Simulation summary

* SnSi2CGe2 (space group P3m1), neutral vacancy on the tin sublattice (V_{Sn}), 24-atom cell: DFT (r2SCAN) (remark: doubtful: the result may have an error that comes from the set-up or the analysis) mean outward shift of the defect site's first shell of neighbours 0.330 Å
* Cd3SSeTe (space group P3m1), neutral vacancy on the sulfur sublattice (V_{S}) (site 2 of 2), 36-atom cell: DFT (PBE) mean outward shift of the defect site's first shell of neighbours 0.080 Å, largest shift of a host atom 0.842 Å
* AgCuAl (space group Imm2), neutral vacancy on the silver sublattice (V_{Ag}), 27-atom cell: DFT (PBEsol) mean outward shift of the defect site's first shell of neighbours -0.077 Å, largest shift of a host atom 0.301 Å
* InGa3Te2S2 (space group P3m1), neutral sulfur antisite on the tellurium site (S_{Te}) (site 1 of 2), 32-atom cell: r2SCAN+D3(BJ) mean outward shift of the defect site's first shell of neighbours -0.107 Å, largest shift of a host atom 0.109 Å
* ScCdInO4 (space group Imma), neutral scandium antisite on the cadmium site (Sc_{Cd}), 28-atom cell: DFT (PBE) mean outward shift of the defect site's first shell of neighbours -0.174 Å, largest shift of a host atom 0.192 Å
* Ge2InSbTe5 (space group P3m1), neutral vacancy on the indium sublattice (V_{In}), 36-atom cell: rVV10 mean outward shift of the defect site's first shell of neighbours -0.076 Å, largest shift of a host atom 0.492 Å
* ordered Ga0.5Al0.5P (space group Cm), neutral vacancy on the gallium sublattice (V_{Ga}) (site 2 of 2), 32-atom cell: DFT (PBE) mean outward shift of the defect site's first shell of neighbours 0.002 Å, largest shift of a host atom 0.083 Å
* W2Mo2SSe7 (space group P3m1), neutral sulfur antisite on the selenium site (S_{Se}) (site 2 of 7), 36-atom cell: PBE+D3(BJ) mean outward shift of the defect site's first shell of neighbours -0.036 Å, largest shift of a host atom 0.036 Å